Simulation summary

Calculations on K2O (P-3) with SevenNet-0 (machine-learned potential) yield a bulk modulus of 15 GPa. With DFT (PBE), we obtain for the (110) surface of Pt2Mo-type MoNi2 (Immm) (8.4 Å film) (remark: doubtful: it includes the strain energy of another functional's geometry) a surface energy per unit area of 2.20 J/m².